{"formula": "near-interface V_O, amorphous Al2O3 on 1L WSe2", "case": "2.1 Å into the amorphous Al2O3 from interface 1, total charge +1, reaction: H in the O vacancy → the vacancy + H on a nearby anion", "xc": "HISS", "remark": "one path at one site in one model; may include a change elsewhere in the stack; not checked against measurements", "reverse reaction barrier [eV]": 0.06}
{"formula": "Ge(111) surface with each topmost Ge atom bonded to one H atom", "case": "etch step (*Ge)GeF3 + HCl(g) → *GeH + GeClF3(g) (HCl breaking the last Ge-Ge back bond; once the site has reacted with 2 HF), 1.25 nm² cell", "xc": "HSE06-D3(BJ)//r²SCAN+rVV10 with a ωB97M-V cluster correction", "remark": "r2SCAN+rVV10 missed its lab check on barriers; its electronic state is in doubt; may include the relief of strain in an etched pit", "transition-state energy relative to the adsorbed products [eV]": 2.85}
{"formula": "α-cristobalite SiO2(101) surface with 4.9 NH2 groups per nm²", "case": "etch step (*O)3Si(NH2) + HF(g) → (*O)2SiF(NH2) + *OH (HF breaking the Si-O back bond), 1.63 nm² cell", "xc": "HSE06-D3(BJ)//r²SCAN+rVV10 with a CCSD(T) cluster correction", "remark": "r2SCAN+rVV10 missed its lab check on barriers; a higher saddle may lie on the way; the saddle covers only a later part of the step; the saddle covers only part of the step; the surface is metastable, as it has a lower form", "reverse barrier height [eV]": 0.61}
{"formula": "a C dangling bond (backed by three Si) near the interface of SiO2 on the polar faces of 4H-SiC", "case": "0.8 Å into the 4H-SiC from interface 2, the C face, (000-1), of 4H-SiC against SiO2, total charge 0, reaction: C-H + HCl → C-Cl + H2", "xc": "r²SCAN", "remark": "one path at one site in one model; an end point may not be fully relaxed; the products have a lower arrangement; not checked against measurements", "reverse reaction barrier [eV]": 1.38}
{"formula": "bare anatase TiO2(001) surface", "case": "etch step CF4(g) → CF3 (on 1 O and 1 Ti) + F (on 1 Ti), with the surface's Ti-O parted (CF4 breaking its C-F bond), 1.28 nm² cell", "xc": "ωB97M-V//r²SCAN+rVV10", "remark": "not checked against measurements; a higher saddle may lie on the way; the saddle covers only a later part of the step; the saddle covers only part of the step; the surface is metastable, as it has a lower form", "activation energy of the reverse reaction [eV]": 4.24}
{"formula": "hydroxylated β-Ga2O3(010) (5.8 nm⁻² terminal OH, 5.8 nm⁻² bridging OH)", "case": "etch step *Ga + *OH + HI(g) → *Ga-I + H2O(g) (HI turning OH into H2O), 1.37 nm² cell", "xc": "rev-vdW-DF2//r²SCAN+rVV10", "remark": "not checked against measurements; a barrierless path may exist; a higher saddle may lie on the way; the saddle covers only a later part of the step; the saddle covers only part of the step", "transition-state energy relative to the adsorbed products [eV]": 0.40}
{"formula": "amorphous Si3N4 functionalized with NH2 (4.3/nm²) and NH (4.3/nm²)", "case": "etch step (*N)SiF3 + HF(g) + HF(g) → *NH + HF(g) + SiF4(g) (HF breaking the last Si-N back bond, with a second HF as the proton's relay; once the site has reacted with 2 HF), at the Si that starts bonded to F at 1.57, F at 1.58, F at 1.59 and N at 1.68 Å, whose 1.68 Å bond breaks, 1.16 nm² cell", "xc": "r²SCAN+rVV10", "remark": "this method missed its lab check on barriers; a barrierless path may exist; a higher saddle may lie on the way; its edge-sharing tetrahedra may be unusually reactive; one patch of a glass that a learned potential made; one site of one small amorphous model; the by-product is still bonded; the reference surface relaxed to a lower form; the saddle covers only a later part of the step; the saddle covers only part of the step; the surface is metastable, as it has a lower form", "transition-state energy relative to the adsorbed products [eV]": 0.56}
{"formula": "near-interface trivalent silicon (two Si back bonds, one O back bond), HfSiO4 on Si(001)", "case": "0.6 Å into the Si from interface 2, the lower (001) face of Si against HfSiO4, total charge +1, reaction: Si-H → bare Si + H in a nearby bond", "xc": "r²SCAN", "remark": "one path at one site in one model; the products have a lower arrangement; the same calculation in HSE06 missed its lab check", "reverse reaction barrier [eV]": 0.45}
{"formula": "(100)-oriented Si0.5Ge0.5 with a 2×1 surface whose dimer atoms each carry one H", "case": "etch step (*Ge)SiH3 + *Ge-H → *Ge + *Ge + SiH4(g) (SiH4 leaving, with a neighbour's H; once the site has reacted with 2 H2), at the Si that starts bonded to H at 1.48, H at 1.48, H at 1.49 and Ge at 2.39 Å, whose 2.39 Å bond breaks, 1.22 nm² cell", "xc": "RPBE//r²SCAN+rVV10", "remark": "r2SCAN+rVV10 missed its lab check on barriers; may include the relief of strain in an etched pit; one random arrangement of the alloy", "transition-state energy relative to the adsorbed products [eV]": 0.93}
{"formula": "intact Al–O bond close to the Al2O3/In0.5Ga0.5As(001) interface with As termination", "case": "1.0 Å into the amorphous Al2O3 from interface 1, the upper As-terminated (001) face of In0.5Ga0.5As against Al2O3, total charge 0, reaction: Al-O + HCl → Al-Cl + H-O", "xc": "HSE", "remark": "one path at one site in one model; the bonds that change differ from those named; an end point may not be fully relaxed; more than one step, with one saddle converged; not checked against measurements", "reverse reaction barrier [eV]": 2.00}
{"formula": "amorphous Si2N2O terminated with 1.7 NH2, 3.4 OH and 3.4 NH groups per nm²", "case": "etch step (*N)(*O)2Si(NH2) + HCl(g) → (*N)(*O)SiCl(NH2) + *OH (HCl breaking the Si-O back bond), at the Si that starts bonded to O at 1.63, O at 1.64, N at 1.71 and N at 1.72 Å, whose 1.63 Å bond breaks, 1.18 nm² cell", "xc": "HSE06-D3(BJ)//r²SCAN+rVV10", "remark": "r2SCAN+rVV10 missed its lab check on barriers; a higher saddle may lie on the way; its edge-sharing tetrahedra may be unusually reactive; one patch of a glass that a learned potential made; one site of one small amorphous model; the saddle covers only a later part of the step; the saddle covers only part of the step; the surface is metastable, as it has a lower form", "reverse barrier height [eV]": 0.27}
{"formula": "Cl-covered Si(001)-2×1, strained by +1.5% in its plane", "case": "reaction C (second layer) + Si (top layer) → C (top layer) + Si (second layer) (direct exchange between the top two layers; the two bonded atoms swap places directly, with no adatom or vacancy to help), 2.44 nm² cell", "xc": "HSE06-D3(BJ)//r²SCAN+rVV10", "remark": "not checked against measurements", "reverse barrier (largest rise from a minimum to a saddle) [eV]": 1.62}
{"formula": "bare monoclinic HfO2(001)", "case": "etch step *HfBr2 + HBr(g) → *HfBr2-Br + H (on 1 O), where Br is shared with Hf (HBr splitting its H-Br bond; once the site has reacted with 2 HBr), 1.06 nm² cell", "xc": "r²SCAN+rVV10", "remark": "not checked against measurements; other bonds change too; the product isn't quite the equation's; the surface is metastable, as it has a lower form", "activation energy of the reverse reaction [eV]": 1.11}
{"formula": "hydroxylated m-ZrO2(001) with 7.5 bridging OH per nm²", "case": "etch step *Zr + *OH + HF(g) + NH3(g) → *Zr-F + H2O(g) + NH3(g) (HF turning OH into H2O, with NH3 as the proton's relay), 1.07 nm² cell", "xc": "RPBE//r²SCAN+rVV10", "remark": "not checked against measurements; a higher saddle may lie on the way; a lower path may exist; the saddle covers only a later part of the step; the saddle covers only part of the step", "transition-state energy relative to the adsorbed products [eV]": 0.08}
{"formula": "near-interface O vacancy in HfO2/GaN(0001)", "case": "3.0 Å into the amorphous HfO2 from interface 1, the Ga face, (0001), of GaN against HfO2, total charge +1, reaction: H in the O vacancy → the vacancy + H on a nearby anion", "xc": "HSE", "remark": "one path at one site in one model; the products have a lower arrangement; not checked against measurements", "reverse reaction barrier [eV]": 0.36, "reaction energy ΔEr (EFS − EIS) [eV]": 2.60}
{"formula": "α-AlF3(01-12) with one added AlF3 unit", "case": "ligand transfer F* + B(CH3)3 → CH3* + BF(CH3)2, which hands CH3 to the added Al atom (originally bonded to 5 F), 1.92 nm² cell", "xc": "r²SCAN+rVV10", "remark": "this method missed its lab check on barriers; a higher saddle may lie on the way; the saddle covers only a later part of the step; the saddle covers only part of the step", "ETS − E_products(ads) [eV]": 0.72}
{"formula": "Si•(Si₂Ge) dangling bond near the HfO2/SiO2/Si0.75Ge0.25(001) interface with the Si0.75Ge0.25 held to the Si in-plane lattice", "case": "0.4 Å into the Si0.75Ge0.25 from interface 1, the upper (001) face of Si0.75Ge0.25 against SiO2, total charge 0, reaction: Si-H + H2O → Si-OH + H2", "xc": "HSE", "remark": "one path at one site in one model; the products have a lower arrangement; not checked against measurements", "reverse reaction barrier [eV]": 1.45}
{"formula": "GaAs(110) with one OH on each top Ga and one H on each top As", "case": "etch step *Ga + *OH + HCl(g) + H2O(g) → *Ga-Cl + H2O(g) + H2O(g) (HCl turning OH into H2O, with H2O as the proton's relay), 1.35 nm² cell", "xc": "rev-vdW-DF2//r²SCAN+rVV10", "remark": "not checked against measurements; a higher saddle may lie on the way; a lower path may exist; the saddle covers only a later part of the step; the saddle covers only part of the step; the saddle may be that of another motion; the surface is metastable, as it has a lower form", "ETS − E_products(ads) [eV]": 0.63}
{"formula": "O vacancy near the interface of SiO2 on polar Al0.25Ga0.75N surfaces", "case": "5.9 Å into the amorphous SiO2 from interface 1, the metal face, (0001), of Al0.25Ga0.75N against SiO2, total charge 0, reaction: among the atoms of Si-Si + a free H atom, a step that forms Si-H", "xc": "r²SCAN", "remark": "one path at one site in one model; a more direct path may be much lower; a doubtful saddle; no saddle lies above both ends; not checked against measurements", "reverse reaction barrier [eV]": 3.13}
{"formula": "near-interface V_O, amorphous SiO2 on 1L MoS2", "case": "4.5 Å into the amorphous SiO2 from interface 1, total charge 0, reaction: Si-Si + a free H atom → Si• + H-Si, or a bridge of H", "xc": "HISS", "remark": "one path at one site in one model; may include a change elsewhere in the stack; not checked against measurements", "reverse reaction barrier [eV]": 0.84}
{"formula": "otherwise hydrogen-covered Al0.25Ga0.75N(0001) surface", "case": "reaction Mg(C5H5)2(g) + NH2* → NH(MgC5H5)* + C5H6(g) (exchange with a surface group; the two bonds swap partners) at a surface Ga atom, H on three top atoms in four, a neighbouring Ga bears H, 1.04 nm² cell", "xc": "HSE06-D3(BJ)//r²SCAN+rVV10", "remark": "not checked against measurements; a higher saddle may lie on the way; one random arrangement of the alloy; the saddle covers only a later part of the step; the saddle covers only part of the step; the surface rearranged as it relaxed", "barrier for the back reaction of the adsorbed products [eV]": 0.62}
{"formula": "bare AlAs (001) slab with a c(4×4)β surface reconstruction", "case": "reaction AsH2C(CH3)3(g) → AsHC(CH3)3* + H* (dissociative adsorption) at the two atoms of one dimer (bare As and bare As), the dimer is the middle one of its block, 1.28 nm² cell", "xc": "HSE06-D3(BJ)//r²SCAN+rVV10", "remark": "r2SCAN+rVV10 missed its lab check on barriers; other bonds change too", "activation energy of the reverse reaction [eV]": 0.59}
{"formula": "H/Si(100)-(2×1) with H-Si-Si-H dimers", "case": "etch step (*Si)2(*SiH)Si• + SF4(g) → (*Si)2(*SiH)SiF + SF3(g) (the dangling bond taking F from SF4), 1.18 nm² cell", "xc": "HSE06-D3(BJ)//r²SCAN+rVV10 with a CCSD(T) cluster correction", "remark": "this method missed its lab check on barriers; its electronic state is in doubt; semilocal DFT tends to lower or remove radicals' barriers", "transition-state energy relative to the adsorbed products [eV]": 2.03}
{"formula": "V_O defect in the interface region of a-ZrO2 on a-Al2O3", "case": "0.6 Å into the amorphous ZrO2 from interface 1, total charge 0, reaction: the O vacancy + H2 → 2 H on its cations", "xc": "r²SCAN+rVV10", "remark": "one path at one site in one model; the H2 is bound to the site; an end point may not be fully relaxed; more than one step, with one saddle converged; not checked against measurements", "reverse reaction barrier [eV]": 1.11}